{"formula": "a-Si3N4 slab terminated by NH2 (4.3 nm⁻²) and NH (4.3 nm⁻²)", "case": "HfCl4 adsorbed on a full inhibitor layer of CF3COOH (bound by CF3COOH + NH2* → C2O2F3* + NH3; 3.4 per nm²), less one molecule per cell,, surface cell area 1.16 nm², p = 10 Pa", "xc": "transition-state theory on ωB97M-V//r²SCAN+rVV10", "remark": "not checked against measurements; one patch of a glass that a learned potential made; the slab has a lower form; with estimated vibrations", "log10 of the equilibrium fractional coverage by the intact molecule, ignoring reactions (250 °C)": -2.5}
{"formula": "monoclinic HfO2", "case": "point defect N(O), at the O site with 3 Hf neighbors (average distance 2.08 Å), spin moment 0 μB in the +3 charge state and 1 μB in the +2 charge state, with the +2 charge state in a metastable structure", "xc": "HSE", "remark": "one charge is never the lowest (negative U); a lower electronic state was found; the carrier changes its orbital on the way; one vibration describes it poorly; from an extrapolated curve; such barriers missed their lab check, and real ones can be far lower", "classical capture barrier from the configuration-coordinate curves (electron capture at charge +3) [eV]": 0.00}
{"formula": "BH2Cl adsorbed on the Rh (211) facet", "xc": "rev-vdW-DF2", "remark": "this method missed its lab check on binding energies", "harmonic free energy of adsorption at 10 Pa (200 °C) [eV]": -1.32, "harmonic free energy of adsorption at 10 Pa (300 °C) [eV]": -1.06, "harmonic free energy of adsorption at 10 Pa (400 °C) [eV]": -0.80}
{"formula": "h-BN", "sg": "P63/mmc", "case": "point defect Gd(B)", "xc": "DD-RSH-CAM", "remark": "a charge may not be stable; 4f levels left out", "transition level above valence band (+2/+1) [eV]": 0.15, "transition level below conduction band (+2/+1) [eV]": 6.58}
{"formula": "gas-phase dissociative electron attachment e⁻ + BH2(NEt2) → BH2⁻ + NEt2", "xc": "ωB97M-V//ωB97X-D3(BJ)", "remark": "not checked against measurements; a ground state's spin is unsure", "thermochemical threshold energy at 0 K [eV]": 5.36}
{"formula": "2×1-reconstructed clean Si(001)", "case": "reaction SiHCl3(g) → SiHCl2* + Cl* (dissociative adsorption; the two halves go to the two atoms of one dimer) at whichever two nearby dimer atoms give the lowest path (bare Si and bare Si), in-plane supercell area 2.36 nm²", "xc": "r²SCAN+rVV10", "length of the new Si-Si bond in the product [Å]": 2.33, "length of the new Cl-Si bond in the product [Å]": 2.08}
{"formula": "amorphous Ga-Zn oxide (Ga:Zn = 1:1)", "case": "Ga atom (bonded to 4 O; 3.08 Å from the defect) at interstitial H (charge +1; as a hydroxyl; nearest metals Ga at 2.4 Å, Ga at 2.6 Å, Zn at 2.6 Å, Zn at 2.6 Å and Zn at 2.6 Å)", "xc": "r²SCAN", "remark": "not checked against measurements; a learned potential made the glass; includes a lasting rearrangement of the glass; without the cell's charged background, about 0.2 eV higher per unit of positive charge; with the core hole its sign may differ", "initial-state Ga 1s binding-energy shift (relative to its element's mean in the defect-free film) [eV]": 0.03, "initial-state Ga 1s binding-energy shift (relative to the same atom without the defect) [eV]": -0.16}
{"formula": "OsLaSi3", "sg": "I4mm", "case": "geometry optimized at the r²SCAN level", "xc": "r²SCAN", "product ρλ of resistivity and mean free path (constant mean free path, along a) [×10⁻¹⁶ Ω m²]": 22.4, "product ρλ of resistivity and mean free path (constant mean free path, along c) [×10⁻¹⁶ Ω m²]": 12.3, "product ρλ of resistivity and mean free path (constant mean free path, from the conductivity's mean over directions) [×10⁻¹⁶ Ω m²]": 17.6}